V-substituted anatase TiO2 with 4 of the Ti atoms replaced and 1 removed in every 16 formula units, most stable of the configurations tested, unstressed, C2 space group
functional: r²SCAN+rVV10
remark: not checked against measurements
mean bond distance around Ti: 1.942 Å
shortest bond distance involving titanium: 1.867 Å
effective coordination number (ECoN) of Ti: 5.9
maximum atomic displacement of Ti relative to its ideal position: 0.11 Å
mean bond distance around V: 1.772 Å
shortest bond distance involving vanadium: 1.611 Å

indium- and chlorine-doped TiO2 of the α-PbO2 type (1 In in place of titanium and 1 Cl in place of oxygen in 16 formula units), most stable of the configurations tested, unstressed, P1 space group
functional: r²SCAN+rVV10
remark: not checked against measurements; the α-PbO2-type cell's phonons weren't tested
mean bond distance around Ti: 1.934 Å
effective coordination number (ECoN) of Ti: 5.2
mean bond distance around In: 2.145 Å
effective coordination number (ECoN) of In: 5.9

perovskite SrTiO3 with 6 Ca for Sr and 6 Hf for Ti in 8 formula units, one quasi-random cell, stress-free, space group P1
functional: r²SCAN+rVV10
remark: not checked against measurements
mean bond distance around Ti: 1.954 Å
shortest bond distance involving titanium: 1.834 Å
effective coordination number (ECoN) of Ti: 5.4
maximum atomic displacement of Ti relative to its ideal position: 0.14 Å
maximum atomic displacement of O relative to its ideal position: 0.67 Å

anatase TiO2 with 1 Be for Ti and 1 W for Ti in 16 formula units, lowest arrangement found, stress-free, space group P1
functional: r²SCAN+rVV10
remark: not checked against measurements
mean bond distance around Ti: 1.943 Å
shortest bond distance involving titanium: 1.831 Å
effective coordination number (ECoN) of Ti: 5.9
maximum atomic displacement of Ti relative to its ideal position: 0.16 Å
mean bond distance around W: 1.877 Å
shortest bond distance involving tungsten: 1.763 Å

anatase TiO2 with 1 Gd for Ti and 1 interstitial H in 16 formula units, lowest arrangement found, stress-free, space group Pm
functional: r²SCAN+rVV10
remark: not checked against measurements
mean bond distance around Ti: 1.944 Å
shortest bond distance involving titanium: 1.809 Å
effective coordination number (ECoN) of Ti: 5.8
maximum atomic displacement of Ti relative to its ideal position: 0.19 Å
mean bond distance around Gd: 2.205 Å
shortest bond distance involving gadolinium: 2.141 Å

(Lu, F) co-doped anatase TiO2 (1 Lu_Ti + 1 F_O in 16 f.u.), lowest-energy configuration found, zero stress, space group Pm
functional: r²SCAN+rVV10
remark: not checked against measurements
mean bond distance around Ti: 1.942 Å
shortest bond distance involving titanium: 1.848 Å
effective coordination number (ECoN) of Ti: 5.9
maximum atomic displacement of Ti relative to its ideal position: 0.15 Å
mean bond distance around Lu: 2.139 Å
shortest bond distance involving lutetium: 2.071 Å